Within PET-OMAD-S (machine-learned potential), CdHgZn6Te8 [Cm] (+3% uniaxial strain along [010], other dimensions held) is found to have an energy relative to the unstrained cell of 5.713 meV/atom and a uniaxial stress, positive in tension of 1.999 GPa.
Within PET-OMAD-S (machine-learned potential), ordered In$_{0.75}$Al$_{0.25}$P$_{0.5}$Sb$_{0.5}$ [#38] (under uniaxial strain of +2% in the [100] direction) is found to have an energy relative to the unstrained cell of 2.367 meV/atom and a uniaxial stress, positive in tension of 1.319 GPa.
Cs4Ag2PAs [Amm2] (+1.6% biaxial strain in the (100) plane, other dimensions held) was studied in PET-MAD-S 1.6 (machine-learned potential), where its energy relative to the unstrained cell equals 2.358 meV/atom and its mean in-plane stress, positive in tension equals 0.633 GPa.
Within DFT-r2SCAN, ordered AlAs$_{0.8}$Sb$_{0.2}$ [#44] ((001) biaxial strain, ε = +1.2%) is found to have an energy relative to the unstrained cell of 2.370 meV/atom and a mean in-plane stress, positive in tension of 1.298 GPa.
Rb$_{2}$AgLaCl$_{6}$ [#225] ((110) biaxial strain, ε = +1.5%) was studied in DFT-r2SCAN, where its energy relative to the unstrained cell equals 0.757 meV/atom and its mean in-plane stress, positive in tension equals 0.312 GPa.
Within SevenNet-l3i5 (machine-learned potential), brownmillerite Sr2In2O5 [Ima2] (+1.6% biaxial strain in the (100) plane, other dimensions held) is found to have an energy relative to the unstrained cell of 5.515 meV/atom and a mean in-plane stress, positive in tension of 3.287 GPa.
Within PET-OMAD-S (machine-learned potential), Pd$_{8}$Sn$_{2}$Bi [#12] (under uniaxial strain of -1.6% in the [100] direction) is found to have an energy relative to the unstrained cell of 1.119 meV/atom and a uniaxial stress, positive in tension of -1.334 GPa.
Cu$_{2}$HgTiS$_{4}$ [#121] (under uniaxial strain of +0.75% in the [100] direction) was studied in DFT-r2SCAN, where its energy relative to the unstrained cell equals 0.116 meV/atom and its uniaxial stress, positive in tension equals 0.293 GPa.
SrAuAs [#187] ((0001) biaxial strain, ε = +0.8%) was studied in PET-OMat-S (machine-learned potential), where its energy relative to the unstrained cell equals 1.613 meV/atom and its mean in-plane stress, positive in tension equals 1.263 GPa.
Within MACE-MPA-0 (machine-learned potential), trirutile-type MgBi$_{2}$O$_{6}$ ((001) biaxial strain, ε = +1%) is found to have an energy relative to the unstrained cell of 1.470 meV/atom and a mean in-plane stress, positive in tension of 1.744 GPa.
Ba$_{3}$SSe$_{2}$ [#164] ((11$\bar{2}$0) biaxial strain, ε = +1%) was studied in MACE-MPA-0 (machine-learned potential), where its energy relative to the unstrained cell equals 1.770 meV/atom and its mean in-plane stress, positive in tension equals 0.777 GPa.
ordered PbSnSe$_{0.5}$S$_{1.5}$ [#65] (+1% axial strain along [001] at fixed cross-section) was studied in MACE-MPA-0 (machine-learned potential), where its energy relative to the unstrained cell equals 0.646 meV/atom and its uniaxial stress, positive in tension equals 0.766 GPa.
Within CHGNet 0.3.0 (machine-learned potential), Mn$_{2}$AlB$_{2}$ MAB phase (+2% axial strain along [001] at fixed cross-section) is found to have an energy relative to the unstrained cell of 2.124 meV/atom and a uniaxial stress, positive in tension of 3.761 GPa.
Within DFT-r2SCAN, Ca2ZnSb2 [C2/m] (+2% biaxial strain in the (010) plane, other dimensions held) is found to have an energy relative to the unstrained cell of 6.367 meV/atom and a mean in-plane stress, positive in tension of 1.812 GPa.
K2UO4 [I4/mmm] (+2% biaxial strain in the (100) plane) was studied in MACE-MPA-0 (machine-learned potential), where its energy relative to the unstrained cell equals 5.503 meV/atom and its mean in-plane stress, positive in tension equals 2.244 GPa.
Within r2SCAN+rVV10, ScSb$_{3}$Se$_{6}$ [#166] ((0001) biaxial strain, ε = -0.5%) is found to have an energy relative to the unstrained cell of 0.469 meV/atom and a mean in-plane stress, positive in tension of -0.525 GPa.
Within DFT-PBEsol, Ag2ZnSiSSe3 [Cm] (+2.4% biaxial strain in the (001) plane) is found to have an energy relative to the unstrained cell of 7.111 meV/atom and a mean in-plane stress, positive in tension of 2.133 GPa.
Zn$_{2}$V$_{3}$MnO$_{8}$ [#166] ((0001) biaxial strain, ε$_{∥}$ = +1.5%, ε$_{⊥}$ = 0) was studied in MACE-MPA-0 (machine-learned potential), where its energy relative to the unstrained cell equals 5.308 meV/atom and its mean in-plane stress, positive in tension equals 4.845 GPa.
ordered Pb$_{2}$Cu$_{2}$Te$_{0.5}$S$_{0.5}$Se$_{2}$ [#2] ((100) biaxial strain, ε = +1.2%) was studied in vdW-DF3-opt2, where its energy relative to the unstrained cell equals 0.548 meV/atom and its mean in-plane stress, positive in tension equals 0.387 GPa.
Within DFT-r2SCAN, Ba$_{3}$Cu$_{6}$SiGe$_{2}$ [#12] ((001) biaxial strain, ε = +2.25%) (remark: doubtful) is found to have an energy relative to the unstrained cell of 12.33 meV/atom.
Within PET-OMAD-S (machine-learned potential), Pb3Si13 [R3m] (+1.5% uniaxial strain along [0001]) is found to have an energy relative to the unstrained cell of 1.691 meV/atom and a uniaxial stress, positive in tension of 1.575 GPa.
Within PET-OMAD-S (machine-learned potential), Pb2SnS3 [Pmmn] (+1% biaxial strain in the (001) plane, other dimensions held) is found to have an energy relative to the unstrained cell of 2.252 meV/atom and a mean in-plane stress, positive in tension of 1.399 GPa.
Within MACE-MPA-0 (machine-learned potential), RuAg$_{2}$Cu$_{3}$ [#156] ((0001) biaxial strain, ε = +1.2%) is found to have an energy relative to the unstrained cell of 3.301 meV/atom and a mean in-plane stress, positive in tension of 2.950 GPa.
Pb4Sn2S3Se3 [Cm] (-1% biaxial strain in the (100) plane) was studied in DFT-PBEsol, where its energy relative to the unstrained cell equals 1.173 meV/atom and its mean in-plane stress, positive in tension equals -0.717 GPa.
ordered Ga$_{0.25}$Al$_{0.75}$As$_{0.5}$P$_{0.5}$ [#6] (-4.5% axial strain along [010] at fixed cross-section) was studied in GFN1-xTB (tight binding), where its energy relative to the unstrained cell equals 18.36 meV/atom and its uniaxial stress, positive in tension equals -6.300 GPa.
Within WC, C40 CrSi2 [P6222] (+0.75% biaxial strain in the (0001) plane) is found to have an energy relative to the unstrained cell of 1.635 meV/atom and a mean in-plane stress, positive in tension of 3.135 GPa.
Within DFT-r2SCAN, TaCu2 [Fd-3m] (+1.6% biaxial strain in the (110) plane, other dimensions held) (remark: doubtful) is found to have an energy relative to the unstrained cell of 8.359 meV/atom.
Within DFT-PBEsol, MgAl$_{2}$O$_{4}$ spinel [#227] ((110) biaxial strain, ε = -0.5%) is found to have an energy relative to the unstrained cell of 0.688 meV/atom and a mean in-plane stress, positive in tension of -1.986 GPa.
Within PET-OMAD-S (machine-learned potential), Ag$_{9}$Cu [#83] ((100) biaxial strain, ε = +1.5%) is found to have an energy relative to the unstrained cell of 2.691 meV/atom and a mean in-plane stress, positive in tension of 1.748 GPa.
Within DFT (LDA), WCo2Zn [P4/mmm] (-2.4% biaxial strain in the (001) plane) (remark: doubtful) is found to have an energy relative to the unstrained cell of 14.66 meV/atom.
Within MACE-MPA-0 (machine-learned potential), Ni4Cu3 [I4/mmm] (-0.75% biaxial strain in the (001) plane) is found to have an energy relative to the unstrained cell of 0.829 meV/atom and a mean in-plane stress, positive in tension of -1.599 GPa.
Within DFT-r2SCAN, Ba$_{5}$As$_{3}$ [#193] ((0001) biaxial strain, ε$_{∥}$ = +4.5%, ε$_{⊥}$ = 0) (remark: doubtful) is found to have an energy relative to the unstrained cell of 39.05 meV/atom.